Simulation summary

With r2SCAN, we obtain for the (001) surface plane of Ba2TaO4 [I4/mmm] (19.9 Å thick) a mean distance to the closest neighbouring atom of 2.226 Å, a height difference between the highest and lowest nuclei in the film of 17.55 Å and a minimum interatomic distance of 1.953 Å.
With r2SCAN, we obtain for the (100) surface of Y4ScAs5 [I4/m] (9.0 Å film) a mean distance to the closest neighbouring atom of 2.759 Å, a height difference between the highest and lowest nuclei in the film of 8.461 Å and a minimum interatomic distance of 2.612 Å.
Calculations on the (100) surface of MgMnGe [P4/nmm] (5.7 Å film) with PBEsol yield a mean distance to the closest neighbouring atom of 2.525 Å, a height difference between the highest and lowest nuclei in the film of 4.032 Å and a minimum interatomic distance of 2.404 Å.
Calculations on the (100) surface plane of Pr2Fe2O3Se2 [I4/mmm] (3.9 Å thick) with PBEsol yield a mean distance to the closest neighbouring atom of 2.215 Å, a height difference between the highest and lowest nuclei in the film of 3.961 Å and a minimum interatomic distance of 2.007 Å.
Calculations on the (010) surface plane of Zr2Mo3Si4 [P21/c] (6.7 Å thick) with r2SCAN yield a mean distance to the closest neighbouring atom of 2.523 Å, a height difference between the highest and lowest nuclei in the film of 5.335 Å and a minimum interatomic distance of 2.372 Å.
Calculations on the (100) surface plane of VCo3Ni4 [I4/mmm] (8.6 Å thick) with r2SCAN (remark: doubtful) yield a mean distance to the closest neighbouring atom of 2.416 Å, a height difference between the highest and lowest nuclei in the film of 7.099 Å and a minimum interatomic distance of 2.377 Å.
With PBEsol, we obtain for a slab cut parallel to the (10-11) plane of Co5Te6 (approx. thickness 11 Å, Se instead of the outermost Te) a mean distance to the closest neighbouring atom of 2.410 Å, a vertical distance between the top and bottom atoms of 9.230 Å and a nearest-neighbor distance between a substituted site and the rest of the film of 2.309 Å.
Calculations on the (010) surface of MnRhP [Pnma] (3.6 Å film) with PBEsol yield a mean distance to the closest neighbouring atom of 2.335 Å, a height difference between the highest and lowest nuclei in the film of 1.824 Å and a minimum interatomic distance of 2.325 Å.
Calculations on the (11-20) surface plane of CsPbBiCl6 [P312] (14.6 Å thick) with HSE06 yield a mean distance to the closest neighbouring atom of 2.743 Å, a height difference between the highest and lowest nuclei in the film of 13.59 Å and a minimum interatomic distance of 2.444 Å.
Calculations on the (11-20) surface of SrHgO2 [R-3m] (11.5 Å film) with r2SCAN yield a mean distance to the closest neighbouring atom of 2.097 Å, a height difference between the highest and lowest nuclei in the film of 9.347 Å and a minimum interatomic distance of 1.970 Å.
Calculations on the (100) surface plane of Rb2AgNbSe4 [Fddd] (7.5 Å thick) with PBEsol yield a mean distance to the closest neighbouring atom of 2.669 Å, a height difference between the highest and lowest nuclei in the film of 6.970 Å and a minimum interatomic distance of 2.332 Å.
Calculations on the (100) surface plane of SrMgAu5 [I-4m2] (14.3 Å thick) with r2SCAN yield a mean distance to the closest neighbouring atom of 2.818 Å, a height difference between the highest and lowest nuclei in the film of 13.35 Å and a minimum interatomic distance of 2.676 Å.